{"formula": "B2 ruthenium monoaluminide", "case": "Sb substituting for Al, 25% Sb-doped", "xc": "DFT-r2SCAN", "electronic density of states near the Fermi level (within about 0.4 eV) [states/eV per atom]": 0.439}
{"formula": "BaZnAl₃", "sg": "No. 107", "case": "neutral Zn monovacancy, 45-atom host supercell", "xc": "HSE03", "electronic density of states near the Fermi level (within about 0.4 eV) [states/eV per atom]": 0.328}
{"formula": "BaMoWO6", "sg": "P312", "xc": "OFR2", "electronic density of states near the Fermi level (within about 0.4 eV) [states/eV per atom]": 0.312, "spin polarization near the Fermi level [%]": 91.06, "highest spin magnetic moment among all atomic sites [μ_B]": 1.493}
{"formula": "palladium diselenide", "sg": "No. 205", "case": "Ca substituting for Pd, 1/16 substitution", "xc": "DFT-r2SCAN", "electronic density of states near the Fermi level (within about 0.4 eV) [states/eV per atom]": 0.531}
{"formula": "YTiPt6", "sg": "P4/mmm", "case": "neutral Ti vacancy, 32-atom cell", "xc": "DFT-PBEsol", "electronic density of states near the Fermi level (within about 0.4 eV) [states/eV per atom]": 0.626}
{"formula": "YIrSi₃", "sg": "No. 107", "case": "Ge substituting for Si (5-fold site), 1/15 substitution", "xc": "rMS-RPBEl", "electronic density of states near the Fermi level (within about 0.4 eV) [states/eV per atom]": 0.284}
{"formula": "Co₆PtNi₂Al₃", "sg": "No. 12", "case": "neutral Co monovacancy (next to 4 Al, 4 Co, 3 Ni and 1 Pt), 24-atom host supercell", "xc": "DFT-r2SCAN", "electronic density of states near the Fermi level (within about 0.4 eV) [states/eV per atom]": 0.707, "spin polarization near the Fermi level [%]": -52.99, "total magnetization of the cell [μ_B]": 21.09, "highest spin magnetic moment among all atomic sites [μ_B]": 1.919}
{"formula": "RhPtCu₂", "sg": "No. 123", "case": "neutral Cu monovacancy, 32-atom host supercell", "xc": "DFT-HSE06", "electronic density of states near the Fermi level (within about 0.4 eV) [states/eV per atom]": 0.933}
{"formula": "Ti₂Nb₃CN₄", "sg": "No. 187", "case": "neutral antisite N on the C sublattice, 40-atom host supercell", "xc": "DFT-r2SCAN", "electronic density of states near the Fermi level (within about 0.4 eV) [states/eV per atom]": 0.451}
{"formula": "Ca₂Zn₃GaGe₄", "sg": "No. 21", "case": "Bi substituting for Ge (site 1 of 3), 1/12 substitution", "xc": "optB88-vdW", "electronic density of states near the Fermi level (within about 0.4 eV) [states/eV per atom]": 0.267}
{"formula": "Zr₂Rh₂₅", "sg": "No. 139", "case": "pair in the middle configuration", "xc": "DFT-HSE06", "electronic density of states near the Fermi level (within about 0.4 eV) [states/eV per atom]": 0.880}
{"formula": "Ra₂Sr₄NiPdO₁₀", "sg": "No. 12", "xc": "DFT-PBEsol", "remark": "doubtful", "electronic density of states near the Fermi level (within about 0.4 eV) [states/eV per atom]": 0.668}
{"formula": "Sc₈C₃N", "sg": "No. 166", "xc": "DFT-r2SCAN", "electronic density of states near the Fermi level (within about 0.4 eV) [states/eV per atom]": 0.582}
{"formula": "pentaniobium trisilicide", "sg": "No. 69", "xc": "v2-sregTM", "electronic density of states near the Fermi level (within about 0.4 eV) [states/eV per atom]": 0.420}
{"formula": "TaPd₃", "sg": "No. 194", "xc": "LAK", "electronic density of states near the Fermi level (within about 0.4 eV) [states/eV per atom]": 0.447}
{"formula": "NpAl₂", "sg": "No. 227", "case": "Sr substituting for Np, 12.5% Sr-doped", "xc": "PBEsol+SOC", "electronic density of states near the Fermi level (within about 0.4 eV) [states/eV per atom]": 1.627, "total magnetization of the cell [μ_B]": 25.67, "highest spin magnetic moment among all atomic sites [μ_B]": 3.408, "maximum absolute local orbital moment [μ_B]": 2.959}
{"formula": "CaFeIrP2", "sg": "I-4m2", "case": "Sb substituting for P, 1 in 10", "xc": "DFT-PBEsol", "remark": "doubtful: it relaxed to a cell whose proportions differ from the given one's by over 8%", "electronic density of states near the Fermi level (within about 0.4 eV) [states/eV per atom]": 0.464}
{"formula": "Cs₂AgPbCl₆", "sg": "No. 87", "case": "Te substituting for Cl (site 1 of 2), 1/18 substitution", "xc": "DFT-HSE06", "electronic density of states near the Fermi level (within about 0.4 eV) [states/eV per atom]": 0.251}
{"formula": "RhPt₃Zn₄", "sg": "No. 123", "case": "Ga substituting for Zn, 1/16 substitution", "xc": "DFT-PBEsol", "remark": "doubtful: the cells may differ in a second way, such as a distortion that only some of them made, so their differences needn't come from the stated change", "electronic density of states near the Fermi level (within about 0.4 eV) [states/eV per atom]": 0.276}
{"formula": "Ir2PdZn4", "sg": "I4/mmm", "case": "Ag substituting for Pd, 1 in 4", "xc": "HISS", "electronic density of states near the Fermi level (within about 0.4 eV) [states/eV per atom]": 0.174}
{"formula": "AgSn₂Bi", "sg": "No. 11", "case": "Sb substituting for Sn, 1/12 substitution", "xc": "DFT-PBEsol", "electronic density of states near the Fermi level (within about 0.4 eV) [states/eV per atom]": 0.455}
{"formula": "Ni₆InSb", "sg": "No. 123", "case": "neutral antisite Sb on the Ni sublattice (next to 8 Ni and 4 Sb), 32-atom host supercell", "xc": "DFT-r2SCAN", "remark": "doubtful: the average over energy may be far from the value at the Fermi level itself, and can even change the other way", "electronic density of states near the Fermi level (within about 0.4 eV) [states/eV per atom]": 0.634}
{"formula": "Co₅Pd", "sg": "No. 123", "case": "Cu substituting for Co (site 3 of 3), 10% Cu-doped", "xc": "DFT-PBEsol", "electronic density of states near the Fermi level (within about 0.4 eV) [states/eV per atom]": 0.993, "spin polarization near the Fermi level [%]": -65.16, "total magnetization of the cell [μ_B]": 15.95, "highest spin magnetic moment among all atomic sites [μ_B]": 1.813}
{"formula": "La3Rh2In3", "sg": "P-62m", "xc": "DFT-PBEsol", "electronic density of states near the Fermi level (within about 0.4 eV) [states/eV per atom]": 0.737, "arithmetic mean of the Voigt and Reuss shear moduli [GPa]": 26.82, "aggregate Young's modulus Y (VRH) [GPa]": 71.89, "elastic tensor component C11 [GPa]": 108.4, "elastic tensor component C12 [GPa]": 61.63, "elastic tensor component C13 [GPa]": 61.09}
{"formula": "SrPd₄In", "sg": "No. 216", "case": "neutral antisite Pd on the Sr sublattice, 24-atom host supercell", "xc": "r2SCAN+rVV10", "remark": "doubtful", "electronic density of states near the Fermi level (within about 0.4 eV) [states/eV per atom]": 0.626}
{"formula": "WVS2Se2", "sg": "P1", "xc": "HSE06+D3(BJ)", "electronic density of states near the Fermi level (within about 0.4 eV) [states/eV per atom]": 0.365}
{"formula": "Sc₅Sb₂As₂S", "sg": "No. 44", "xc": "DFT-PBEsol", "electronic density of states near the Fermi level (within about 0.4 eV) [states/eV per atom]": 0.269, "formation energy referenced to the Immm phases of Sc₅As₄S and Sc₅Sb₄S [meV/atom]": 33.91}
{"formula": "VMoC", "sg": "No. 156", "case": "Re substituting for Mo, 16.7% Re-doped", "xc": "optB86b-vdW", "electronic density of states near the Fermi level (within about 0.4 eV) [states/eV per atom]": 0.504}
{"formula": "LaZr2NiN4", "sg": "Cmcm", "case": "Zn substituting for Ni, 1 in 4", "xc": "SOGGA", "electronic density of states near the Fermi level (within about 0.4 eV) [states/eV per atom]": 0.336}
{"formula": "YSi3", "sg": "I4/mmm", "case": "Cd substituting for Y (site 2 of 2), 1 in 8", "xc": "DFT-PBEsol", "remark": "doubtful", "electronic density of states near the Fermi level (within about 0.4 eV) [states/eV per atom]": 0.382}
{"formula": "Mg4Pd3Au", "sg": "R-3m", "case": "neutral Mg vacancy (14-fold site), 32-atom cell", "xc": "r2SCAN+SOC", "electronic density of states near the Fermi level (within about 0.4 eV) [states/eV per atom]": 0.336}
{"formula": "aluminium", "sg": "No. 157", "case": "substitutional In impurity (site 1 of 4), 1/54 substitution", "xc": "DFT-PBEsol", "remark": "doubtful", "electronic density of states near the Fermi level (within about 0.4 eV) [states/eV per atom]": 0.460}